Calculated properties

* gaseous FeCpEt(CO)2, name: dicarbonyl(cyclopentadienyl)(ethyl)iron: ωB97X-D3(BJ) length of the shortest bond between central Fe and ligand C 1.766 angstrom, longest center-to-ligand Fe–C distance 2.108 angstrom, minimum C-Fe-C angle 86 deg, largest ∠C–Fe–C 95 deg, smallest angle between the Fe–C and Fe–Cp vectors 122 deg, widest C-Fe-Cp bond angle 128 deg